Calculated properties

| Compound | Symmetry | Functional | ΔHf [eV per atom] |
|---|---|---|---|
| GaPd2Mg | Fm-3m, #225 | DFT-PBE | -0.70 |
| BiTl2Cs | Fm-3m, #225 | DFT-PBE | -0.15 |
| Li2CuN | Cmcm | DFT-HSE06 | -0.29 |
| Mo3WCs8O16 | Pm, #6 | DFT-HSE06 | -2.14 |
| CaCu2TeBr2 | P21/c | HSEsol | -1.20 |
| LiGeSiN3 | Cc, #9 | DFT-r2SCAN | -0.88 |
| BaNiTiSeS2 | Cmcm | DFT-r2SCAN | -1.50 |
| RbSbO3 | R-3, #148 | optB86b-vdW | -1.70 |
| TaHf2O6Br | Cmcm, #63 | r2SCAN+rVV10 | -3.24 |
| Sn2InKS6 | Cmcm, #63 | r2SCAN+rVV10 | -0.80 |
| NaMnO2 | Pnma | r2SCAN+U+rVV10 | -2.00 |
| Nb9Ti4 | I4/m, #87 | DFT-r2SCAN | 0.04 |